Cd2Mg2SSe2Te (space group Amm2); PET-OMat-S (machine-learned potential); E_form: -0.86 eV/atom